{"formula": "IrLiS2", "sg": "No. 164", "case": "temperature: 300, bands: hse06, carriers: holes, doping: 19", "xc": "AMSET without the carriers' screening of phonons (r²SCAN's bands fitted to HSE06's, with spin-orbit coupling)", "Seebeck coefficient with 10¹⁹ holes per cm³ at 300 K by AMSET [μV/K]": 439, "peak power factor with holes at 300 K by AMSET [μW/(cm K²)]": 23.8, "peak figure of merit with holes at 300 K for an assumed lattice": 0.53}
{"formula": "InO6TaTi", "sg": "No. 7", "case": "temperature: 300, bands: hse06, carriers: holes, doping: 19", "xc": "AMSET (r²SCAN's bands fitted to HSE06's, with spin-orbit coupling)", "Seebeck coefficient with 10¹⁹ holes per cm³ at 300 K by AMSET [μV/K]": 331, "peak power factor with holes at 300 K by AMSET [μW/(cm K²)]": 5.6, "peak figure of merit with holes at 300 K for an assumed lattice": 0.14}
{"formula": "KSbTe2", "sg": "No. 166", "case": "temperature: 300, carriers: holes, doping: 19", "xc": "AMSET in r²SCAN with spin-orbit coupling", "Seebeck coefficient with 10¹⁹ holes per cm³ at 300 K by AMSET [μV/K]": 534}
{"formula": "InO6SbTi", "sg": "No. 102", "case": "temperature: 300, bands: hse06, carriers: holes, doping: 19", "xc": "AMSET (r²SCAN's bands fitted to HSE06's, with spin-orbit coupling)", "Seebeck coefficient with 10¹⁹ holes per cm³ at 300 K by AMSET [μV/K]": 307, "peak power factor with holes at 300 K by AMSET [μW/(cm K²)]": 6.3, "peak figure of merit with holes at 300 K for an assumed lattice": 0.16}
{"formula": "ordered ZnTe0.2Se0.8", "sg": "No. 119", "case": "temperature: 300, bands: hse06, carriers: holes, doping: 19", "xc": "AMSET (r²SCAN's bands fitted to HSE06's, with spin-orbit coupling)", "Seebeck coefficient with 10¹⁹ holes per cm³ at 300 K by AMSET [μV/K]": 218}
{"formula": "CsCu3O2", "sg": "No. 164", "case": "temperature: 300, bands: hse06, carriers: holes, doping: 19", "xc": "AMSET (r²SCAN's bands fitted to HSE06's, with spin-orbit coupling)", "Seebeck coefficient with 10¹⁹ holes per cm³ at 300 K by AMSET [μV/K]": 365, "peak power factor with holes at 300 K by AMSET [μW/(cm K²)]": 13.2, "peak figure of merit with holes at 300 K for an assumed lattice": 0.21}
{"formula": "CaO", "case": "temperature: 300, bands: hse06, carriers: holes, doping: 19", "xc": "AMSET (r²SCAN's bands fitted to HSE06's, with spin-orbit coupling)", "Seebeck coefficient with 10¹⁹ holes per cm³ at 300 K by AMSET [μV/K]": 377}